With optB88-vdW, we obtain for Zn<sub>6</sub>PdNiRh<sub>4</sub> (I4/mmm) a density of states N(E) averaged over approximately E<sub>F</sub> ± 0.4 eV of 0.582 states/eV per atom.
Calculations on Rh substituting for Nb in KNbO3 (Pm) (1 in 6) with r²SCAN yield an a of 3.967 Å, a lattice constant b of 3.967 Å, a cell parameter along the c axis of 4.055 Å, a mean dopant–neighbour distance over the 6 closest atoms of 1.972 Å and an atomic volume change ΔΩ/Ω<sub>0</sub> of -1.926 %.
Calculations on N substituting for O (next to 2 U) in K4BaU3O12 (Im-3m) (1 in 24) with PBEsol yield a net spin magnetisation per cell of 1 Bohr magnetons and a largest single-site spin moment (m<sub>max</sub>) of 0.545 Bohr magnetons.
Calculations on the (001) surface of NaSnF2Cl (P21/m) (7.7 Å film) with PET-MAD-S 1.6 (machine-learned potential) yield a specific surface energy of 0.1 J m-2.